Calculated properties

tetragonal BaS3 (001) with a cubic Sc2O3 (100) overlayer was studied in r2SCAN+rVV10, where its ideal work of separation (W_sep) equals 0.871 J/m2, its smallest cross-interface atomic separation equals 2.55 angstrom and its interfacial dipole energy equals -0.305 eV. fcc Cu (100) with a hexagonal TiB2 (0001) overlayer, coincidence cell 4 was studied in r2SCAN+rVV10, where its ideal work of separation (W_sep) equals 4.45 J/m2, its smallest cross-interface atomic separation equals 2.52 angstrom and its contact potential difference Φ(TiB2) − Φ(Cu) equals 0.328 eV. Within r2SCAN+rVV10 with HSE06 band edges, Fm-3m SrF2(110) on P21/c As2S3(010) is found to have a valence band offset ΔE_v (positive if lower in As2S3) of -2.88 eV and a conduction band offset ΔE_c (positive if lower in As2S3) of 3.48 eV. a TaS2 contact to ML SnS2 was studied in r2SCAN+rVV10, where its work of adhesion W_adh for rigid separation equals 0.242 J/m2, its interfacial spacing equals 3.31 angstrom, its contact work function equals 6.13 eV and its shift of the vacuum level caused by the 2D overlayer equals -0.0962 eV. monoclinic As2Te3 (100) with a hexagonal ZnO (10-10) overlayer was studied in r2SCAN+rVV10, where its ideal work of separation (W_sep) equals 0.402 J/m2, its smallest cross-interface atomic separation equals 2.65 angstrom and its interfacial dipole energy equals 0.771 eV. Within r2SCAN meta-GGA, the interface between Co2Si and BeTe (110) is found to have an interface energy of 1.73 J/m2. a TaS2 contact to ML BiOBr was studied in r2SCAN+rVV10 with HSE06 band edges (remark: this method failed a lab check: a barrier's change between two contacts, against spectra), where its Schottky barrier height for electrons equals 1.23 eV and its Schottky barrier height for holes equals 1.88 eV. Within r2SCAN+rVV10 with HSE06 band edges, a cubic CdTe (110)/rhombohedral NaScO2 (10-14) heterostructure is found to have a valence band offset ΔE_v (positive if lower in NaScO2) of 1.43 eV and a conduction band offset ΔE_c (positive if lower in NaScO2) of -3.07 eV.